Calculated properties

Task: estimate the rev-vdW-DF2 result for the Si-terminated tetragonal MoSi2(112) surface with one Si atom at 4.4 Å depth replaced by N (N does not stay on-site when relaxed) (remark: this method missed its lab check on pure metals).
Answer: E_form(N_Si) with respect to NH3(g) − 3/2 H2(g) and solid Si 3.81 eV